Y<sub>3</sub>Ag<sub>3</sub>Si<sub>2</sub>Ge(10-10) surface [P-62m], 18.1-Å-thick slab / r²SCAN / average nearest-neighbor distance ⟨d<sub>NN</sub>⟩: 2.753 angstrom / slab thickness d between the centres of the outermost atoms: 17.16 angstrom / smallest interatomic separation: 2.644 angstrom